{"formula": "ScFeGe", "sg": "I4/mmm", "case": "(100) surface, 7.8 Å film", "xc": "HSE06", "average DOS within approximately ±0.2 eV of the Fermi level [states/eV per atom]": 0.357, "spin polarization around the Fermi energy [%]": -10.30, "maximum atom-resolved spin moment [μB]": 2.890}
{"formula": "VIr5", "sg": "Cmmm", "case": "(100) surface, 5.7 Å film", "xc": "vdW-DF-C09", "average DOS within approximately ±0.2 eV of the Fermi level [states/eV per atom]": 1.234}
{"formula": "Sc3RhNi2", "sg": "P4/mmm", "xc": "PBEsol", "average DOS within approximately ±0.2 eV of the Fermi level [states/eV per atom]": 0.529}
{"formula": "MgZr2Au3", "sg": "P4/mmm", "case": "(110) surface plane, film 8.7 angstroms in thickness", "xc": "HSE06", "average DOS within approximately ±0.2 eV of the Fermi level [states/eV per atom]": 0.687}
{"formula": "VPt2Pd6", "sg": "Fmmm", "case": "(100) surface plane, film 7.7 angstroms in thickness", "xc": "MS-PBEl", "average DOS within approximately ±0.2 eV of the Fermi level [states/eV per atom]": 1.067}
{"formula": "PdAgSn2", "case": "thin (11-20)-oriented layer, t ≈ 10 Å, outermost Sn atoms replaced with Bi", "xc": "LDA", "average DOS within approximately ±0.2 eV of the Fermi level [states/eV per atom]": 0.420}
{"formula": "Sc3Ga4Ge2", "sg": "P-62m", "case": "(10-10) surface plane, film 11.9 angstroms in thickness", "xc": "r²SCAN", "average DOS within approximately ±0.2 eV of the Fermi level [states/eV per atom]": 0.509}
{"formula": "ZrNbAlC", "sg": "P-3m1", "case": "(11-20) surface, 8.0 Å film", "xc": "r²SCAN+rVV10+SOC", "average DOS within approximately ±0.2 eV of the Fermi level [states/eV per atom]": 0.602}
{"formula": "NiSnSb", "sg": "R-3m", "case": "(0001) surface plane, film 21.1 angstroms in thickness", "xc": "r²SCAN+rVV10", "average DOS within approximately ±0.2 eV of the Fermi level [states/eV per atom]": 0.505}
{"formula": "Sc3As2Se", "sg": "Immm", "xc": "PBEsol", "average DOS within approximately ±0.2 eV of the Fermi level [states/eV per atom]": 0.306, "isotropic shear modulus μ (Hill approximation) [GPa]": 60.76, "Hill-averaged Young's modulus [GPa]": 149.4, "ν (Hill average)": 0.230, "longitudinal sound speed in the polycrystalline material [km s⁻¹]": 5.829, "v_t (polycrystal) [km s⁻¹]": 3.453}
{"formula": "YbSn3", "case": "thin (111)-oriented layer, t ≈ 11 Å, outermost Sn atoms replaced with Ge", "xc": "r²SCAN", "average DOS within approximately ±0.2 eV of the Fermi level [states/eV per atom]": 0.424}
{"formula": "Pd8AuSn2", "sg": "Immm", "case": "(001) surface plane, film 6.0 angstroms in thickness", "xc": "PBEsol", "average DOS within approximately ±0.2 eV of the Fermi level [states/eV per atom]": 0.901}
{"formula": "Pd2Ni", "sg": "I4/mmm", "case": "(100) surface, 5.4 Å film", "xc": "PBEsol", "average DOS within approximately ±0.2 eV of the Fermi level [states/eV per atom]": 1.597, "spin polarization around the Fermi energy [%]": -62.65, "maximum atom-resolved spin moment [μB]": 1.017}
{"formula": "MnFe2Co3", "sg": "Cmmm", "case": "(010) surface plane, film 6.0 angstroms in thickness", "xc": "r²SCAN", "average DOS within approximately ±0.2 eV of the Fermi level [states/eV per atom]": 0.737, "spin polarization around the Fermi energy [%]": -60.23, "maximum atom-resolved spin moment [μB]": 3.518}
{"formula": "InSnBi", "sg": "I4mm", "xc": "PBEsol", "average DOS within approximately ±0.2 eV of the Fermi level [states/eV per atom]": 0.541, "mean Fermi speed [10⁵ m/s]": 10.19}
{"formula": "NbW2Mo", "sg": "Immm", "case": "(010) surface, 6.7 Å film", "xc": "MS0", "average DOS within approximately ±0.2 eV of the Fermi level [states/eV per atom]": 0.974}